Calculations on a self-trapped hole (STH) in KF·2H2O (space group Pmc21) with r²SCAN+rVV10 yield an E_ST of 1.61 eV, a height of the level above the top of the valence band of 3.65 eV, a structural distortion energy ΔE_dist of 2.04 eV and a hopping barrier of 0.13 eV.

With r²SCAN+rVV10, we obtain for a small electron polaron in C6H7BrO3 (space group P212121) an E_ST of 1.03 eV, a depth of the level below the bottom of the conduction band of 2.83 eV, a structural distortion energy ΔE_dist of 1.80 eV and a hopping barrier of 0.85 eV.

Calculations on a self-trapped electron in ZrGe2O6 (space group C2/c) with r2SCAN yield an E_ST of 0.37 eV, a depth of the level below the bottom of the conduction band of 2.51 eV, a structural distortion energy ΔE_dist of 2.14 eV and a hopping barrier of 0.37 eV.

Calculations on a small electron polaron in rhombohedral SmOF with r2SCAN (remark: the carrier may be free) yield an E_ST of 0.60 eV, a depth of the level below the bottom of the conduction band of 1.70 eV and a structural distortion energy ΔE_dist of 1.10 eV.

Calculations on a self-trapped hole (STH) in Pb3Li14Rb2O14 (space group Immm) with r2SCAN yield an E_ST of 0.61 eV, a height of the level above the top of the valence band of 1.68 eV, a structural distortion energy ΔE_dist of 1.07 eV and a hopping barrier of 0.15 eV.

Calculations on a self-trapped hole (STH) in TaLuO4 (space group I41/a) with r2SCAN yield an E_ST of 0.45 eV, a height of the level above the top of the valence band of 1.69 eV, a structural distortion energy ΔE_dist of 1.24 eV and a hopping barrier of 0.12 eV.

Calculations on a self-trapped electron in alpha-AlF3 (space group R-3c) with r2SCAN (remark: no self-trapped carrier was found) yield an E_ST of 0.00 eV.

With r2SCAN, we obtain for a small electron polaron in FeSbS (space group P21/c) (remark: no self-trapped carrier was found) an E_ST of 0.00 eV.